An O atom (bonded to 1 In, 1 Ga and 1 Zn; 3.56 Å from the defect) at an O vacancy (charge 0; the missing O was bonded to 2 In, 1 Ga and 1 Zn; nearest metals Ga at 1.5 Å, Zn at 2.2 Å, In at 2.3 Å, In at 2.8 Å and Ga at 3.3 Å) in a-InGaZnO$_4$ (cooling rate 270 K/ps) was studied in LAK on r²SCAN geometries (remark: such values missed their lab check; a learned potential made the glass), where its quadrupole coupling C_Q of ¹⁷O equals 4.68 MHz.